Computed values

Task: estimate the r2SCAN+rVV10 result for a loss peak (mostly the O-H stretch of hydrogen-bonded OH bonded to Si; the highest in wavenumber of 3 such) in the infrared difference spectrum (after less before, reacting groups only, field normal to the surface, 20 cm-1 line width) of the step Si-O-H* + HfCl4 → Si-O-HfCl3* + HCl (earlier: SiCl4 binds at O-H and loses Cl as HCl, then H2O replaces the grafted group's Cl with OH, releasing HCl (three times)) on SiO2(101) (α-cristobalite, 4.9 single silanols/nm²) (A_cell = 1.6 nm²) (remark: such values missed their lab check in r2SCAN+rVV10; the product may have lower forms).
Answer: ω_harm 3657 1/cm